DFT results

crystal & space group & system & theory & remark & result \\
\hline
orthorhombic Zr5Ga2Sb & Fmmm, orthorhombic & - & LDA & - & mean density of states in a window of roughly ±0.4 eV centred on E_F 1.156 states/eV per atom \\
rhombohedral Sc4Pd2AuGa & R-3m, rhombohedral & substitutional tin impurity at the gallium site, 1-in-4 replacement & PBEsol & - & mean density of states in a window of roughly ±0.4 eV centred on E_F 0.758 states/eV per atom \\
TiPdP & Pnma & - & HSE06 & - & mean density of states in a window of roughly ±0.4 eV centred on E_F 0.490 states/eV per atom \\
monoclinic Tl2PdHgCl6 & C2/m, monoclinic & (100) facet, 10.3 Å thick & HSE06 & - & surface energy γ 0.07 J/m2 \\
trigonal ordered Mg0.5Cd0.25Hg0.25Se & P3m1, trigonal & substitutional lithium impurity at the cadmium site, 1-in-4 replacement & WC & doubtful: it includes the strain energy of another functional's geometry & substitution energy -0.10 eV \\
hexagonal Ga3Bi & P6_3/mmc, hexagonal & (10-10) facet, 5.7 Å thick & PBEsol & doubtful & surface energy γ 0.41 J/m2 \\
orthorhombic V3WO8 & Immm, orthorhombic & - & PET-OMat-S (machine-learned potential) & - & cell volume per atom 11.0 A^3/atom \\
tetragonal Bi2OS2 & P4/nmm, tetragonal & substitutional carbon impurity at the sulfur site (4-fold site), with 12.5% carbon & rVV10 & - & cell length a 3.972 Å; unit-cell edge length c 14.16 Å; ΔV_atom/V_atom -1.819 % \\
orthorhombic TiV2Mn & Immm, orthorhombic & (100) facet, 4.4 Å thick & LDA & doubtful & net magnetic moment μ 0.52 Bohr magnetons per atom \\
tetragonal SrCuPtGe2 & I-4m2, tetragonal & (100) facet, 6.4 Å thick & PBEsol & - & surface energy γ 1.02 J/m2 \\
hexagonal Li2NbVSe4 & P-6m2, hexagonal & - & GW (G0W0 from PBEsol) & - & calculated largest eigenvalue gap in the neighborhood of the Fermi level 0.714 eV; calculated E_gap (HOMO-LUMO) 0.714 eV \\
orthorhombic HfMoGe & Pnma, orthorhombic & (001) facet, 12.4 Å thick & r2SCAN & - & surface energy γ 2.29 J/m2 \\
trigonal ordered Sn0.5Ge0.4375Si0.0625 & P3m1, trigonal & neutral vacancy on the tin sublattice (site 4 of 8), calculated in a cell of 48 atoms & HSE06 & - & mean density of states in a window of roughly ±0.4 eV centred on E_F 0.155 states/eV per atom \\
tetragonal ScTaGa & P4/nmm, tetragonal & (100) facet, 9.7 Å thick & PET-OMat-S (machine-learned potential) & - & surface energy γ 1.82 J/m2 \\
monoclinic Zn2WCu12 & C2/m, monoclinic & - & PBEsol & - & E_f 0.15 eV atom⁻¹ \\
tetragonal Ru2Co2Cu4Al7Cd & I4mm, tetragonal & two solute atoms far from each other & PBEsol & doubtful: the reference from which the result counts may be unsound & defect pairing energy (negative when pairing is favourable) -0.814 eV \\